Calculated properties

* MnSn2 in I4/mcm: TASK net moment 1.03 μB per atom
* rhombohedral Hf6AlN in No. 148: PET-OMAD-S (machine-learned potential) lowest optical phonon at the zone centre (negative if imaginary) 53.40 cm⁻¹
* (100)-oriented monoclinic Sr2GaSbP surface in No. 11, 20.9 Å film: r2SCAN+SOC (remark: doubtful: the cells may differ in a second way, such as a distortion that only some of them made, so their differences needn't come from the stated change) work function 3.07 eV
* rhombohedral Ti7MoC4 in No. 160, Ti(i)⁰, 24-atom cell, from the pure elements: r2SCAN+SOC defect formation energy 4.65 eV
* (110)-oriented tetragonal BeCN2 surface in No. 122, 8.1 Å film: DFT-LDA ionization potential 6.62 eV
* hexagonal PdZn5 in No. 189, v(Pd)⁰, 36-atom cell: r2SCAN+SOC density of states within about 0.4 eV of the Fermi level 0.248 states/eV per atom
* orthorhombic SrCa3Rh2Ag2N2 in No. 69: r2SCAN meta-GGA mean distance from Sr to its 2 nearest neighbours 2.655 Å
* monoclinic RbSc5Te8 in No. 12, v(Te)⁰ (site 2 of 4), 28-atom cell: r2SCAN meta-GGA (remark: doubtful: the moment doesn't fit the electron count, so bands are partly filled on this k-mesh) calculated widest gap near the Fermi level 0.549 eV, calculated gap between filled and empty levels 0.000 eV
* W2SnS5Te in Cm: r2SCAN+rVV10 mean spacing of the layers 6.325 Å
* Ta3Mo5 in Im-3m, W substituting for Mo (next to 8 Mo), 1 in 20: TM density of states within about 0.4 eV of the Fermi level 0.592 states/eV per atom
* (11-20)-oriented rhombohedral InAl4P4As surface in No. 160, 4.0 Å film: HISS electron affinity 3.47 eV
* (100)-oriented monoclinic RhPt8Pd2 surface in No. 12, 13.6 Å film: DFT-LDA (remark: doubtful: it includes the strain energy of another functional's geometry) surface energy 2.37 J/m²
* MnGa3 in Fmmm: GGA-PBEsol net moment 0.49 μB per atom
* triclinic MgCu2Zn10 in No. 2: r2SCAN meta-GGA lattice constant a 5.020 Å, lattice constant b 6.531 Å, lattice constant c 6.674 Å
* orthorhombic Pd2Se3 in No. 63, two-dimensional (2D) nanosheet, 1 layer: evGW0@r2SCAN calculated band gap 1.54 eV
* orthorhombic Ga4NAs3 in No. 38, Zn(Ga) (next to 2 N), 1 in 16: optPBE-vdW density of states within about 0.4 eV of the Fermi level 0.175 states/eV per atom
* (001)-oriented tetragonal FeAlGe surface in No. 129, 21.9 Å film: rev-vdW-DF2 density of states within about 0.2 eV of the Fermi level 0.564 states/eV per atom
* rhombohedral InAl3P3Sb in No. 160, v(Al)⁰ (next to 1 P and 3 Sb), 32-atom cell: HSE06 hybrid DFT (remark: doubtful) net spin moment of the cell 0.500 μB, largest spin moment on one atom 0.168 μB
* triclinic Cu4Zn2Si2TeSe7 in No. 1, close pair: MACE-MPA-0 (machine-learned potential) (remark: doubtful: the cells may differ in a second way, such as a distortion that only some of them made, so their differences needn't come from the stated change) interaction energy of the pair (negative for attraction) 0.082 eV
* rhombohedral Au3Al2 in No. 166, Au(i)⁰, 35-atom cell, Au-rich: MACE-MPA-0 (machine-learned potential) defect formation energy 0.66 eV
* MgPt6Bi in P4/mmm, neutral Bi-on-Pt antisite (next to 4 Bi and 8 Pt), 32-atom cell: r2SCAN meta-GGA mean outward shift of the defect site's first shell of neighbours 0.063 Å, largest shift of a host atom 0.168 Å
* magnesium cyanamide, slab cut parallel to the (11-20) plane, about 8 Å thick, with Zn for the outermost Mg: GGA-PBEsol calculated smallest direct gap 3.147 eV
* orthorhombic VAsTe in No. 71: HSE06 hybrid DFT net moment 0.37 μB per atom
* tetragonal SrMg2In9 in No. 123, C(i)⁰, 24-atom cell: vdW-DF3-opt1 density of states within about 0.4 eV of the Fermi level 0.438 states/eV per atom
* rhombohedral Ni3Au3Te8 in No. 166, As(Au) (4-fold site), 1 in 6: DFT-LDA (remark: doubtful: it includes the strain energy of another functional's geometry) substitution energy 0.63 eV
* Ba2LaNbO6 in C2/m, As substituting for O (5-fold site), 1 in 24: r2SCAN meta-GGA lattice constant a 10.49 Å, lattice constant b 6.044 Å, lattice constant c 6.261 Å, mean distance from the doped site to its nearest neighbour 2.630 Å, change in volume per atom 3.879 %
* (11-20)-oriented rhombohedral SnGeSeTe surface in No. 160, 6.3 Å film: WC ionization potential 4.85 eV
* orthorhombic Mg2HfZr3In2 in No. 69: MS0 (remark: doubtful: it includes the strain energy of another functional's geometry) energy of mixing from MgZr2In and MgHf2In in the P4/mmm structure -0.617 meV/atom
* Cs2CaF4 in I4/mmm, Ba substituting for Cs, 1 in 10: PET-OMAD-S (machine-learned potential) substitution energy -1.29 eV
* Cd4ZnSSe4 in R3m, (11-20) surface, 6.3 Å film: DFT-LDA (remark: doubtful: it includes the strain energy of another functional's geometry) surface energy 0.46 J/m²
* monoclinic Au8CuGe2 in No. 12: GGA-PBEsol bulk modulus 137 GPa
* trigonal Y6RhTe2 in No. 157, Y(Te)⁰, 27-atom cell: TASK density of states within about 0.4 eV of the Fermi level 0.784 states/eV per atom